Calculated properties

Compound & Space group & Method & Result \\
\hline
K4Au7Ge2 & R-3m & r2SCAN & interband ε2 (0.5 eV) 23; interband ε2 (0.75 eV) 14; interband ε2 (1 eV) 11; interband ε2 (1.25 eV) 14; interband ε2 (1.5 eV) 13; interband ε2 (2 eV) 13 \\
ScNi2Si2 & I4/mmm, tetragonal & r2SCAN & volume 13.7 Å³ per atom \\